With HSE06 on r²SCAN geometries, we obtain for an O atom (bonded to 2 In, 1 Ga and 1 Zn; to 1 In, 1 Ga and 1 Zn without the defect; 3.36 Å from the defect) at an O vacancy (charge 0; the missing O was bonded to 2 In and 1 Ga; nearest metals In at 1.5 Å, In at 2.0 Å, Ga at 2.9 Å, Ga at 3.2 Å and In at 3.2 Å) in low-density amorphous InGaZnO₄ (5.53 g/cm³) (remark: such values missed their lab check; a learned potential made the glass) a nuclear quadrupole coupling constant C_Q of ¹⁷O of 4.72 MHz.